When In₆TeSe₃S₄ [P1] is calculated with DFT (PBEsol), the volume is 24 Å³ per atom. When Pb₄SnS₃Se₂ [Imm2] is calculated with SevenNet-l3i5 (machine-learned potential), the volume is 28 Å³ per atom. When V₂Sn [I4/mmm] is calculated with MACE-MPA-0 (machine-learned potential), the volume is 16 Å³ per atom. When PdAu₄Ag₄ [I4/mmm] is calculated with r2SCAN meta-GGA, the volume is 17 Å³ per atom.